DFT results

CaNiSn (space group P2_1/c) / r2SCAN meta-GGA / DOS at the Fermi level (SOC included): 0.32 per eV per atom
SrSn (space group Cmcm) / r2SCAN meta-GGA / DOS at the Fermi level (SOC included): 0.38 per eV per atom
Sr2Au6ZnGe (space group C2/m) / r2SCAN meta-GGA / DOS at the Fermi level (SOC included): 0.30 per eV per atom
CoIr (space group C2/m) / r2SCAN meta-GGA / DOS at the Fermi level (SOC included): 0.92 per eV per atom / cohesive energy including spin-orbit coupling: 5.50 eV/atom